Calculations on neutral V_{Ge} in Si4GeC3 (#215) (32-atom cell) with DFT (r2SCAN) (remark: doubtful) yield a density of states within about 0.4 eV of the Fermi level of 0.152 states/eV per atom.

With rev-vdW-DF2, we obtain for a sheet of Sn4SeS3 (Pm) (1 layer) an electron effective mass of 0.20 electron masses.

Calculations on TiSn2Si3O12 (#3) with SevenNet-0+D3(BJ) (machine-learned potential) yield a transverse speed of sound in a polycrystal of 2.133 km/s and an elastic Debye temperature of 284.5 K.

Calculations on Sn3SiS8 (C2) with DFT (PBEsol) (remark: doubtful: it includes the strain energy of another functional's geometry) yield an energy of mixing from SnS2 and SiS2 in the I-42d structure of -6.361 meV/atom.